gamma-CoV2O6 (P-1)
functional: r²SCAN+U
300 K effective density of valence-band states NV: 2.4e+20 per cm³
splitting between the top valence band and the next same-spin band: 0.09 eV
splitting between the highest spin-up and highest spin-down valence states: 0.21 eV